First-principles data

## MgC2 (No. 136), +1.5% (110) biaxial strain
DFT (PBEsol) results
electron effective mass: 0.43 m_e

## Na2InAlTe4 (I-4)
LDA+SOC results
electron effective mass: 0.18 m_e